Simulation summary

crystal, case, theory, remark, quadrupole coupling C_Q of ⁷¹Ga [MHz]
underdense amorphous InGaZnO4 of density 5.24 g/cm³, "Ga atom (bonded to 4 O; 3.94 Å from the defect) (the lower in coupling of 2 such) at interstitial H (charge +1; as a hydroxyl; nearest metals Zn at 2.7 Å, Zn at 2.7 Å, Zn at 2.7 Å, Zn at 3.5 Å and In at 3.8 Å)", LAK on r2SCAN geometries, such values missed their lab check; a learned potential made the glass, -30.2